Simulation summary

Q: What does OFR2 give for ordered Al₀.₅Ga₀.₅Te (space group P4/mmm, No. 123) (remark: doubtful)?
A: The energy of mixing from GaTe and AlTe in the Fm-3m structure is -8.508 meV/atom.

Q: What does GGA-PBEsol give for Al3GaTe4 (space group Pm-3m) (remark: doubtful)?
A: The energy of mixing from GaTe and AlTe in the Fm-3m structure is -5.939 meV/atom.